{"compound": "YPdGa", "space_group": "Pnma, #62", "system": "(001) face, slab thickness = 7.5 Å", "method": "GGA-PBEsol", "surface energy σ [J m-2]": 1.62}
{"compound": "gallium(II) oxide (GaO)", "space_group": "Immm, #71", "system": "(010) face, slab thickness = 9.9 Å", "method": "GGA-PBEsol", "surface energy σ [J m-2]": 0.56}
{"compound": "tantalum monoarsenide (TaAs)", "space_group": "P6₃/mmc, #194", "system": "(112̄0) face, slab thickness = 10.0 Å", "method": "SOGGA", "remark": "doubtful: it includes the strain energy of another functional's geometry", "surface energy σ [J m-2]": 2.05}
{"compound": "Ir5Pt", "space_group": "Cmmm", "system": "(100) surface, 5.8 Å film", "method": "HSEsol", "remark": "doubtful: it includes the strain energy of another functional's geometry", "surface energy σ [J m-2]": 3.40}
{"compound": "Sc₈C₂O", "space_group": "C2/m, #12", "system": "(110) face, slab thickness = 5.6 Å", "method": "HSEsol", "remark": "doubtful: it includes the strain energy of another functional's geometry", "surface energy σ [J m-2]": 1.49}
{"compound": "Nb₄SnC₂S", "space_group": "P6̄m2, #187", "system": "(112̄0) face, slab thickness = 8.1 Å", "method": "HSE06", "remark": "doubtful: it includes the strain energy of another functional's geometry", "surface energy σ [J m-2]": 2.19}
{"compound": "TaPd2", "space_group": "I4/mmm", "system": "(001) surface, 8.4 Å film", "method": "optPBE-vdW", "surface energy σ [J m-2]": 2.08}
{"compound": "Zr₂CoGa", "space_group": "P2₁/m, #11", "system": "(010) face, slab thickness = 5.6 Å", "method": "PET-OMat-S (machine-learned potential)", "surface energy σ [J m-2]": 1.73}
{"compound": "Pb₅CdSe₆", "space_group": "C2/m, #12", "system": "(010) face, slab thickness = 12.8 Å", "method": "BLYP", "remark": "doubtful: it includes the strain energy of another functional's geometry", "surface energy σ [J m-2]": 0.13}
{"compound": "Ti₃CN₂", "space_group": "Cmcm, #63", "system": "(010) face, slab thickness = 12.7 Å", "method": "GGA-PBEsol", "surface energy σ [J m-2]": 1.70}
{"compound": "ZrNi4P2", "space_group": "P42/mnm", "system": "(001) surface, 5.3 Å film", "method": "GGA-PBEsol", "surface energy σ [J m-2]": 2.30}
{"compound": "Ag2Zn8Ga", "space_group": "C2/m", "system": "(001) surface, 6.3 Å film", "method": "r²SCAN", "surface energy σ [J m-2]": 0.99}
{"compound": "Ca2AuBi", "space_group": "Fm-3m", "system": "(110) surface, 5.3 Å film", "method": "HSE12", "remark": "doubtful: it includes the strain energy of another functional's geometry", "surface energy σ [J m-2]": 0.57}
{"compound": "HfTiMnRh", "space_group": "P4mm, #99", "system": "(110) face, slab thickness = 6.5 Å", "method": "PET-OMat-S (machine-learned potential)", "surface energy σ [J m-2]": 2.11}
{"compound": "FeSO4", "space_group": "Pmn21", "system": "(100) surface, 8.9 Å film", "method": "GGA-PBEsol", "remark": "not the ground state", "surface energy σ [J m-2]": 0.39}
{"compound": "RbAlPH", "space_group": "P6₃mc, #186", "system": "(112̄0) face, slab thickness = 5.9 Å", "method": "r²SCAN", "surface energy σ [J m-2]": 0.54}